DFT results

Q: What does HSE12 give for NiCu₂Sn₄ (space group C2/m)?
A: The computed E_g is 0.00 eV.

Q: What does DFT (r2SCAN) give for Ba₂CoPtN (space group P4/mmm) (P = 4 GPa)?
A: The unit cell dimension a is 5.565 angstrom, the unit-cell parameter c is 3.519 angstrom, the theoretical density is 8.269 g/cc and the nearest-neighbor distance averaged over all atoms is 2.475 angstrom.

Task: estimate the DFT (r2SCAN) result for C₈H₁₀N₂ (space group P2₁/c) (P = 2 GPa) (remark: doubtful).
Answer: effective mass of electrons 1.57 m_e

Q: What does WC give for BaSr₂FeO₅ (space group Immm) (non-spin-polarized) (remark: doubtful: it includes the strain energy of another functional's geometry)?
A: The energy relative to the ferromagnetically initialized state is 680.5 meV per Fe atom.

Task: estimate the DFT (r2SCAN) result for MgNiPI (space group Pmm2).
Answer: electronic density of states near the Fermi level (within about 0.2 eV) 0.808 states/eV per atom and mean Fermi velocity ⟨v_F⟩ 3.254 10⁵ m/s

Q: What does DFT (PBEsol) give for ZrPdAuTl (space group F4̄3m) (remark: without LO-TO splitting)?
A: The highest-frequency Γ mode without LO–TO splitting is 137 cm⁻¹.

Q: What does DFT (PBEsol) give for thiospinel NiCo₂S₄ (-1% isotropic strain within the (001) plane)?
A: The electronic density of states near the Fermi level (within about 0.4 eV) is 0.516 states/eV per atom, the E_strained − E_unstrained is 2.358 meV per atom and the average in-plane stress (σ_xx + σ_yy)/2 (tensile > 0) is -2.620 GPa.

Task: estimate the DFT (PBEsol) result for MgCd4S4Te (space group R3m) (-1.2% uniaxial strain along [0001]).
Answer: volume per atom 25.8 Å³ per atom

Task: estimate the DFT (r2SCAN) result for Pt3Ni3GeSi2 (space group I-4m2) (at 8 GPa).
Answer: unit cell dimension a 3.751 angstrom, unit-cell parameter c 17.67 angstrom, theoretical density 11.89 g/cc, nearest-neighbor distance averaged over all atoms 2.354 angstrom, shortest Ni–X distance (X in the first shell) 2.326 angstrom and longest Ni–neighbour distance in the first coordination sphere 2.817 angstrom

Task: estimate the DFT (PBEsol) result for Mg₅Ag₆Al (space group Immm).
Answer: Debye characteristic temperature from elastic data 295.2 K

Task: estimate the WC result for wurtzite MnS (P = 3 GPa) (remark: not the ground state; doubtful: differences from other cells or methods may come from unequal k-meshes, smearings or other settings).
Answer: net spin moment 2.29 μ_B/atom

Q: What does HISS give for HfZrFe₄ (space group P3̄m1)?
A: The net spin moment is 1.33 μ_B/atom.

Q: What does DFT (PBEsol) give for Rb₄ZnCdGeSn (space group Cm) (Cm atomic arrangement with 50% mixed pairs)?
A: The computed E_g is 0.29 eV.

Task: estimate the DFT (r2SCAN) result for YSc₂Pd₃ (space group P4/mmm) (P = 5 GPa).
Answer: dilatation ΔV/V -3.980 %

Task: estimate the DFT (PBEsol) result for Fe6GaTl (space group P4/mmm) (remark: without LO-TO splitting).
Answer: highest-frequency Γ mode without LO–TO splitting 282 cm⁻¹

Q: What does r2SCAN+SOC give for Ta₈Ru₃Cd (space group P4/mmm)?
A: The electronic density of states near the Fermi level (within about 0.4 eV) is 0.780 states/eV per atom.